Task: estimate the RPBE//r2SCAN+rVV10 result for the etch step (*O)2Si(OH)2 + H2O(g) → (*O)Si(OH)3 + *OH (H2O breaking the Si-O back bond, with a neighbouring group of the surface as the proton's relay; once the site has reacted with 1 H2O) on amorphous SiO2 with 4.1 OH per nm² (at the Si that starts bonded to O at 1.61, O at 1.63, O at 1.63 and O at 1.63 Å, whose 1.63 Å bond breaks, 1.45 nm² cell) (remark: not checked against measurements; one patch of a glass that a learned potential made; one site of one small amorphous model; the surface is metastable, as it has a lower form).
Answer: pre-reaction adsorption energy (negative = favorable) -0.28 eV and product energy minus the sum of the isolated reactant energies -0.06 eV

Task: estimate the r²SCAN result for decohesion at a (111) layer of magnesium atoms substituting for silicon in Si in No. 227 (1.95 Mg per nm² or 1 per 4 primitive cells of the plane, neutral cell, cut between atomic planes 2.36 Å apart, with Mg on the relaxed surface after cleaving).
Answer: net Bader charge of magnesium 1.42 e, d_min(Mg-Si) 2.632 Å and height of magnesium relative to the outermost substrate atom 0.27 Å

Q: What does rev-vdW-DF2 give for CH3CH2O* dissociation to CH3CHO* + H* at the (0001) surface of ruthenium (remark: this method missed its lab check)?
A: The intrinsic activation energy of the surface step, from the adsorbed reactant is 0.74 eV.

Q: What does r2SCAN+rVV10 give for one Xe atom in hydrogenated amorphous carbon (a-C:H) with 36% H (modelled as C96H54) (at one cell's bottleneck, centred 1.63 Å from the nearest atom of the undisturbed glass, closest contact Xe to H 2.22 Å) (remark: not checked against measurements; the glass is a bond-switching model)?
A: The activation energy of permeability (peak of the lowest-barrier path across the glass, gas-phase reference) is 3.67 eV, the ETS − E_min for diffusion (TS: highest point of the easiest path through the glass, min: lowest-energy site) is 4.13 eV and the ΔZPE (permeation barrier) is 0.02 eV.

Task: estimate the r2SCAN+rVV10//rev-vdW-DF2 result for MoF3 on the (321) surface of molybdenum (remark: the same calculation in rev-vdW-DF2 missed its lab check on binding energies; some starts fell apart, so it may be short-lived).
Answer: harmonic free energy of adsorption at 10 Pa and 200 °C -3.86 eV, harmonic free energy of adsorption at 10 Pa and 300 °C -3.57 eV and harmonic free energy of adsorption at 10 Pa and 400 °C -3.29 eV

Q: What does r2SCAN+rVV10 give for the removal of one surface atom as TiCl4(g) on hydroxylated anatase TiO2 (001) slab, 4.7 terminal OH per nm², 4.7 OH per nm² replaced by Cl (1.28 nm² cell) (remark: not checked against measurements; an upper bound)?
A: The ΔE_rem (minimum over sites found, any ligands supplied by the surface) is 4.74 eV.

Task: estimate the ωB97M(2) with measured sublimation enthalpies and rev-vdW-DF2's formation energy of the solid result for the reaction Sc(MeCp)3(g) + 3 Al(C2H5)3(g) → Al3Sc(s) + 3 cyclo[C(CH2)CHCHCHCH](g) + 9 C2H4(g) + 6 H2(g) (remark: the same calculation in ωB97M-V missed its lab check).
Answer: heat of reaction at 298 K (ΔH) 12.99 eV

Task: estimate the ωB97M-V//ωB97X-D3(BJ) result for gaseous Hf(CH2tBu)Cl2 (name: dichloro(neopentyl)hafnium) (remark: not checked against measurements).
Answer: first adiabatic ionization energy (cation relaxes to a rearranged structure) 6.13 eV

Q: What does PBE0-D3(BJ) on r2SCAN+rVV10 geometries give for the reaction Ga-O + HF → Ga-F + H-O of one molecule with one Ga-O bond in amorphous InGaZnO4 (at one 1.92 Å bond picked as typical, with the attacked Ga bonded to 5 O, and the leaving O to 1 Ga, 2 Zn and 1 In at angles of 102°, 105° and 109° to the bond) (remark: a learned potential made the glass)?
A: The computed Γ-point band gap of the cell before the molecule is introduced is 3.24 eV.

Task: estimate the CCSD(T)//ωB97X-D3(BJ) result for electron-impact ion-pair formation from gas-phase SrBr2 giving SrBr⁺ and Br⁻ (remark: not checked against measurements).
Answer: thermochemical threshold at 0 K 6.65 eV

Task: estimate the ωB97M-V//ωB97X-D3(BJ) result for the gas-phase ion-pair formation e⁻ + BiI2 → BiI⁺ + I⁻ + e⁻ (remark: not checked against measurements).
Answer: thermochemical threshold at 0 K 6.53 eV

Q: What does HSE06 band edges on the r2SCAN+rVV10 line-up give for a zero-bias junction of w-Al0.67Sc0.33N(0001) with Ir-terminated IrAl(001) on both sides (8 cation planes thick, ordered alloy with zigzag chains of the rarer cation, CsCl-type IrAl strained to fit the film, abrupt single-domain model) (remark: this method missed its lab check; the electrode is strained by up to 5.7%)?
A: The Φn (P pointing away from the interface) is 2.07 eV, the φBn at the interface where P points from the film into the electrode is 1.61 eV, the hole SBH at the interface on the tail side of the polarization vector is 2.02 eV and the hole barrier height for polarization directed toward the interface is 2.49 eV.

Q: What does ωB97M-V//r2SCAN+rVV10 give for the ligand transfer F* + Al(CH3)3 → CH3* + AlF(CH3)2, which hands CH3 to a top Al atom (originally bonded to 3 O and 3 F) on surface-fluorinated α-Al2O3(0001), 15.3 F nm⁻² (1.37 nm² cell) (remark: not checked against measurements; a surface atom is also pulled from its site)?
A: The reaction energy before product desorption, relative to the separated reactants is 0.24 eV.

Task: estimate the CCSD(T)//PBE0-D3(BJ) result for the gas-phase reaction MoCp2H2 + H2 → MoCpH3 + CpH (remark: not checked against measurements; a ground state's spin is unsure).
Answer: reaction enthalpy at 298 K 349.6 kJ mol⁻¹

Q: What does PBE0-D3(BJ)/SMD//B3LYP-D4 give for the rupture of the Si–O bond of Si(NH2)3-OSiH3 (a model cluster for silicon oxynitride) by a water molecule with the aid of H3PO4 in aqueous solution (3 further explicit waters, etchant at 1 mol/L, associative path) (remark: this method missed its lab check; in ωB97M-V/SMD it lies below a neighboring minimum, so is no barrier from that side)?
A: The free energy of the third transition state (2 hydrogen transfers) relative to the isolated reactants at 25 °C is -11.4 kJ mol⁻¹ and the ΔG‡ of TS4 (H transfer) measured from the separated reactants at 25 °C is -56.9 kJ mol⁻¹.

Q: What does harmonic transition-state theory on RPBE//rev-vdW-DF2 give for the CH3CH2CH* ⟶ CH3CH2C* + H* dissociation on the mixed Ru/Si-terminated (110) facet of RuSi (CsCl type)?
A: The log10(k1/s⁻¹), forward step, T = 200 °C is 11.0, the log10(k1/s⁻¹), forward step, T = 300 °C is 11.3, the log10(k1/s⁻¹), forward step, T = 400 °C is 11.6 and the lg(k_rev/s⁻¹) at 300 °C, site-normalised, unit coverages is 9.9.